DFT results

Compound, Symmetry, Theory, Result
Pt19Sr5, "R-3m, no. 166", r2SCAN meta-GGA, mean atomic volume 19.0 A^3/atom
GdK3P2, "Ibam, no. 72", r²SCAN+rVV10, E_form -0.78 eV atom⁻¹
GaO, P41212, r2SCAN meta-GGA, elastic constant C11 112 GPa; elastic constant C12 89.0 GPa; elastic constant C13 80.7 GPa; elastic constant C33 213 GPa; elastic constant C44 44.6 GPa; elastic constant C66 62.9 GPa
CsLuSe3Zn, "Cmcm, no. 63", HSE06 hybrid DFT, computed band gap E_g 3.08 eV
PdGe2, Fm-3m, r2SCAN meta-GGA, E_form -0.13 eV atom⁻¹
NiO8S2, "C2/m, no. 12", r²SCAN+U+rVV10, shear modulus μ 10.1 GPa; Young's modulus of elasticity 25.4 GPa; Poisson's ratio (μ) 0.27; density ρ 3.10 g/cm^3; B 15.1 GPa; universal anisotropy index A^U 7.7
Ga2GePdSr, "Imm2, no. 44", r2SCAN meta-GGA, mean imaginary dielectric constant ε₂ due to interband transitions at wavelengths of 800 to 2500 nm 19
AlGa2MgPd4, "R-3m, no. 166", r2SCAN meta-GGA, 450 nm reflectance 23 %; 550 nm reflectance 55 %; 633 nm reflectance 83 %; 650 nm reflectance 86 %
BiCrO6W, "P4_2nm, no. 102", r²SCAN+U, number of electrons in occupied 6s states per Bi atom 1.8; occupied Bi 6s band centre relative to the VBM -7.98 eV; number of electrons in occupied 6p states per Bi atom 1.2; occupied Bi 6p band centre relative to the VBM -4.80 eV; number of electrons in occupied 3d states per Cr atom 4.0; occupied Cr 3d band centre relative to the VBM -2.57 eV
CuO8P2Ra2, "C2/m, no. 12", r2SCAN meta-GGA, E_form -2.63 eV atom⁻¹
AsO4Zr, "Cm, no. 8", HSE06 hybrid DFT, computed band gap E_g 5.35 eV
AtBr2Li3, "Cc, no. 9", r²SCAN+rVV10, number of electrons in occupied 6p states per At atom 5.7; occupied At 6p band centre relative to the VBM -0.71 eV; number of electrons in occupied 4p states per Br atom 5.7; occupied Br 4p band centre relative to the VBM -2.17 eV